Q: What does LC-ωPBE-D3(BJ)/SMD//B3LYP-D4 give for the aqueous cleavage of the Si-H bond of Si(SiH3)(NH2)(OH)-H (a cluster model of silicon with nitrogen) by OH⁻ (3 further explicit waters, etchant at 1 mol/L, associative path) (remark: this method missed its lab check; the change with temperature is unreliable)?
A: The per-bond log10 TST rate (rate in s⁻¹) for 1 M etchant at T = 80 °C is 4.3.

Q: What does PBEsol ΔSCF on r2SCAN+rVV10 geometries give for a C atom (in C5H9O2; bonded to 3 H and C; one of 2 alike) of reacted acetylacetone (enol) (turned into C5H9O2 (with H from the slab, on Si)) on Si(111), with one H on each top Si atom (coverage 0.87 per nm²) (remark: other products may be lower)?
A: The C 1s XPS binding energy referred to the vacuum level of the surface before adsorption and calibrated to a single measured peak is 289.36 eV.